Calculated properties

- intermediate in the aqueous cleavage of the Si-Cl bond of Si(SiH3)3-Cl (a cluster model of silicon after a halogen's etch) by HF2⁻, 3 further explicit waters, etchant at 1 mol/L, associative path; at this point: adduct: B3LYP-D4/C-PCM Si-Cl distance (bond to the leaving group) 2.722 Å, Si-F distance (new bond) 1.730 Å, angle between the new bond and the bond to the leaving group 180 degrees
- activated complex through which SiCl2(CH2CH3)2 and Zn(C2H5)2 exchange ligands in the gas phase to form SiCl(CH2CH3)3 and Zn(C2H5)Cl, singlet pathway: ωB97X-D3(BJ) Si-Cl distance (breaking bond) 2.24 Å, Si-Cl Mayer bond order (breaking bond) 0.83, Zn-C distance (breaking bond) 2.01 Å, Zn-C Mayer bond order (breaking bond) 0.78, Si-C distance (forming bond) 2.66 Å, Si-C Mayer bond order (forming bond) 0.27
- the transition state of the gas-phase ligand exchange Al(CH3)2Cl + Si(CH3)3(N(CH3)2) → Al(N(CH3)2)(CH3)2 + SiCl(CH3)3, singlet path: ωB97X-D3(BJ) Si-Cl distance (forming bond) 2.23 Å, Si-Cl Mayer bond order (forming bond) 0.75
- transition state of the gas-phase ligand exchange Mo((CH3)3CN)2Cl2 + SiH3N(CH3)2 → Mo((CH3)3CN)2(N(CH3)2)Cl + SiH3Cl, singlet pathway: ωB97X-D3(BJ) Si-Cl distance (forming bond) 2.06 Å, Si-Cl Mayer bond order (forming bond) 1.08
- transition state for formation of Zn(SiCl3)Cl and SiCl4 from ZnCl2 and Si2Cl6 by homogeneous vapor-phase silylation, singlet pathway: ωB97X-D3(BJ) Si-Cl distance (forming bond) 2.18 Å, Si-Cl Mayer bond order (forming bond) 0.89
- transition state for formation of Pt(SiCl3)Cl(CO)2 and SiCl4 from PtCl2(CO)2 and Si2Cl6 by homogeneous vapor-phase silylation, singlet pathway: ωB97X-D3(BJ) Si-Cl distance (forming bond) 2.14 Å, Si-Cl Mayer bond order (forming bond) 0.86
- gas-phase protonolysis TS for SiHCl3 + HBr → SiHBrCl2 + HCl, singlet pathway: ωB97X-D3(BJ) Si-Cl distance (breaking bond) 2.35 Å, Si-Cl Mayer bond order (breaking bond) 0.66, H-Br distance (breaking bond) 1.89 Å, H-Br Mayer bond order (breaking bond) 0.28, Si-Br distance (forming bond) 2.52 Å, Si-Br Mayer bond order (forming bond) 0.72